First-principles data

anatase TiO2 [I41/amd], Sn on Ti's site, net spin 1 μB at charge +1 and 0 μB at charge 0; r2SCAN (remark: one charge would lose its carrier to a band; the host also self-traps holes; from an extrapolated curve; such barriers missed their lab check, and real ones can be far lower); classical capture barrier from the configuration-coordinate curves (hole capture at charge 0) 0.21 eV; Marcus capture barrier (hole capture at charge 0) 0.23 eV
gas-phase proton-transfer reaction Al(CH<sub>3</sub>)<sub>2</sub>(NH<sub>2</sub>) + NH<sub>3</sub> → Al(CH<sub>3</sub>)(NH<sub>2</sub>)<sub>2</sub> + CH<sub>4</sub>; ωB97X-D3(BJ); reaction entropy at 298 K and 1 bar -5.4 J/(mol K); zero-point contribution to the reaction enthalpy 0.6 kJ/mol
2H-aluminum nitride, pair made of a N vacancy and Sc incorporated on the Al sublattice, energetically preferred configuration in each charge state; r2SCAN (remark: not checked against measurements); relaxation volume (charge +1, Fermi level at the valence band top) 4.6 Å³; relaxation volume (charge +1, Fermi level at the conduction band bottom) 11.4 Å³; slope of the formation energy with tensile biaxial strain in the (001) plane (charge +1, Fermi level at the valence band top) -49 meV/%; slope of the formation energy with tensile strain under uniaxial stress along [100] (charge +1, Fermi level at the valence band top, minimum over orientations) -28 meV/%; slope of the formation energy with tensile strain under uniaxial stress along [100] (charge +1, Fermi level at the valence band top, maximum over orientations) 4 meV/%
hydroxylated monoclinic HfO<sub>2</sub>(001) with 7.6 bridging OH/nm², reaction O-H* + Ta(NtBu)(NEt2)3 → O-Ta(NtBu)(NEt2)2* + HNEt2 (first ligand exchange), 1.06 nm² surface cell; r2SCAN+rVV10; length of the new Ta-O bond in the product 2.01 Å
near-interface N_O in an a-SiO<sub>2</sub>/a-InGaZnO<sub>4</sub> stack, distance to interface 1 = 0.8 Å, in a-InGaZnO<sub>4</sub>, nearest neighbors 1 × Ga, 1 × In, 1 × Si; HSE06 (remark: one site in one model; one charge is only metastable; the glass itself may hold the carrier; includes a wider rearrangement of the stack; not converged with the cell's size; an unsure charge correction; this method missed its lab check); transition level above valence band of amorphous InGaZnO4 (+5/+4) 3.00 eV; transition level below conduction band of amorphous InGaZnO4 (+5/+4) -0.37 eV; transition level above valence band of amorphous SiO2 (+5/+4) 3.37 eV; transition level below conduction band of amorphous SiO2 (+5/+4) 4.10 eV
hydroxylated α-Al<sub>2</sub>O<sub>3</sub> (0001) facet with bridge-bonded OH at a surface concentration of 15.3/nm², C atom (in a molecule with no bond to the surface; bonded to 2 H, O and C; one of 4 alike) of intact adsorbed Si(OEt)4, adsorption density 0.73 nm⁻²; r2SCAN ΔSCF on r2SCAN+rVV10 geometries (remark: not checked against measurements); core-level C 1s binding-energy shift (relative to C bonded to 2 H, O and C in gaseous Si(OEt)4) -0.85 eV; initial-state part of the C 1s shift (relative to C bonded to 2 H, O and C in gaseous Si(OEt)4) -0.01 eV; final-state (screening) part of the C 1s shift (relative to C bonded to 2 H, O and C in gaseous Si(OEt)4) -0.84 eV
NH<sub>2</sub>/NH-terminated a-Si<sub>3</sub>N<sub>4</sub>, reconstructed, then dosed with HF at 3.4 nm⁻², recoil ejection of Si from the surface, kick along the outward normal to the Si atom and not to its ligands, which has 3 Si-N and 1 Si-F bonds to the surface or its ligands and lies 2.02 Å below the highest atom, 1.16 nm² cell at 0 K, one trajectory after a recoil of 19.0 eV; r2SCAN molecular dynamics (remark: a learned potential made the glass); gain in potential energy (at 11.15 fs) 7.59 eV; gain in potential energy (at 23.89 fs) 11.37 eV; gain in potential energy (at 38 fs) 13.63 eV; gain in potential energy (at 54.08 fs) 12.94 eV; gain in potential energy (at 72.73 fs) 13.05 eV; gain in potential energy (at 91.89 fs) 15.61 eV
the reaction HCOOH* → COOH* + H* on Ru(0001) precovered with 5.9 CO per nm², 1.02 nm² cell; rev-vdW-DF2 (remark: not checked against measurements); reaction energy (each species adsorbed separately) -0.64 eV
AlH(CH3)2Cl adsorbed on Al-terminated NiAl(100); r2SCAN+rVV10//rev-vdW-DF2 (remark: the same calculation in rev-vdW-DF2 missed its lab check; a bond is so stretched that an adsorbate may be little more than its pieces; some starts fell apart, so it may be short-lived); formation energy (against Al(s), CH4(g), HCl(g) and H2(g)) -2.40 eV
rock-salt CaO supercell with 2 of its 16 Ca atoms replaced by Ba, one quasi-random cell, stress-free, space group Fmmm, pseudocubic axes a ≤ b ≤ c, single domain at 0 K and fixed strain; r2SCAN+rVV10 with PBEsol's Born charges and ε∞ (remark: not checked against measurements); permittivity between fields of ±1 MV/cm (along c) 23.0; polarization induced by 1 MV/cm (along c) 1.95 μC/cm²; energy density stored at 1 MV/cm (along c) 0.97 J/cm³
N vacancy with added H near the Al<sub>2</sub>O<sub>3</sub>/GaN(0001) interface, depth 6.2 Å in the GaN, N-polar (000-1) face against Al<sub>2</sub>O<sub>3</sub>, interface 2; r2SCAN (remark: one site in one model; shallow levels aren't counted; the passivant doesn't stay bonded at the defect); stable charge with the Fermi level at the VBM of GaN 2 e; stable charge with the Fermi level at the CBM of GaN 0.00 e
interstitial H near the interface of amorphous Y2O3 on amorphous SiO2, 3.7 Å into the amorphous Y2O3 from interface 1, bonded to 1 O at charge +1, bonded to 3 Y at charge -1; r2SCAN (remark: one site in one model; a metastable level in HSE06; includes a wider rearrangement of the stack; the H stays a proton, with its electrons on the stack's own atoms; its depth differs with its charge; the same calculation in HSE06 missed its lab check); transition level above valence band of amorphous Y2O3 (+1/0) 4.11 eV; transition level above valence band of amorphous Y2O3 (0/-1) 0.34 eV
4H-SiC(0001), with one H on each top Si atom, etch step (*C)3Si• + PF5(g) → (*C)3SiF + PF4(g) (the dangling bond taking F from PF5), 0.98 nm² cell; transition-state theory on HSE06-D3(BJ)//r2SCAN+rVV10 (remark: this method missed its lab check on barriers; on the hexagonally stacked one of this polytype's two terraces; semilocal DFT tends to lower or remove radicals' barriers); log10 of the rate of crossing the barrier in s⁻¹ (from the gas at 1 Torr, per free site, 25 °C) -7.6; log10 of the rate of crossing the barrier in s⁻¹ (from the gas at 1 Torr, per free site, 250 °C) -3.2; log10 of the rate of crossing the barrier in s⁻¹ (from the gas at 1 Torr, per free site, 600 °C) -0.6; log10 of the rate constant of crossing the barrier in s⁻¹ (from the adsorbed state, 25 °C) -0.8; log10 of the rate constant of crossing the barrier in s⁻¹ (from the adsorbed state, 250 °C) 5.0; log10 of the rate constant of crossing the barrier in s⁻¹ (from the adsorbed state, 600 °C) 8.2
periclase (magnesium oxide), pair made of Ti incorporated on the Mg sublattice and B incorporated on the Mg sublattice, charge +3, atom: B with 3 O at 1.40 to 1.41 Å and 3 Mg at 2.44 Å, part of the defect; PBEsol ΔSCF on r2SCAN geometries (remark: such values missed their lab check, which had only other elements); core-level B 1s binding-energy shift (relative to B on Mg's site at charge +1) 0.59 eV
reaction Rh(EtCp)(chd)* → Rh(chd)* + (EtCp)* on Rh(111) precovered with 5.7 NH per nm², 1.57 nm² cell, chd: 1,3-cyclohexadiene; harmonic transition-state theory on optB88-vdW//rev-vdW-DF2 (remark: the same calculation in rev-vdW-DF2 missed its lab check on clean surfaces' barriers; DFT didn't follow the whole path; may be too fast, as any rise to the separated fragments isn't counted); log10 of the forward rate constant in s⁻¹ (200 °C) -6.7; log10 of the forward rate constant in s⁻¹ (300 °C) -3.2; log10 of the forward rate constant in s⁻¹ (400 °C) -0.8; log10 of the reaction probability per collision from the gas (300 °C, if the layer doesn't block it) -10.9
CH<sub>3</sub>CH<sub>2</sub>I* → CH<sub>2</sub>CH<sub>2</sub>I* + H* on Mo(110) precovered with 10.7 CO/nm², surface cell area 1.12 nm²; rev-vdW-DF2 (remark: the barrier may be too high, as the path starts above the reactants' lowest state; further bonds break past the saddle); C-H distance in the transition state (breaking bond) 1.52 Å; magnitude of the transition state's imaginary frequency (rigid slab) 1080 cm-1; net Bader charge on the adsorbate in the transition state -0.05 e; zero-point correction to the forward barrier -0.17 eV